First-principles data

When K3MnS4 in I-43m is calculated with DFT-r2SCAN, the density ρ is 2.26 g cm⁻³, the energy relative to competing phases is 91 meV/atom and the cohesive energy of the solid is 3.27 eV per atom. When LiClO4·H2O in P1, no. 1 is calculated with r2SCAN+rVV10, the density ρ is 1.99 g cm⁻³, the energy relative to competing phases is 62 meV/atom and the cohesive energy of the solid is 3.24 eV per atom. When CuFeGeO4 in Imma, no. 74 is calculated with r2SCAN+rVV10, the enthalpy of formation is -1.44 eV per atom. We ran r2SCAN+U on MnOF2 in P4/mbm and found that its enthalpy of formation is -2.04 eV per atom.